LaRuPO in P4/nmm | PBEsol, at 300 K with vibrations | PBEsol volume at 300 K including vibrational effects: 17.02 Å^3/atom
Zr$_{3}$Tc$_{3}$Si$_{2}$B in #189 | PBEsol, at 300 K with vibrations | PBEsol volume at 300 K including vibrational effects: 15.02 Å^3/atom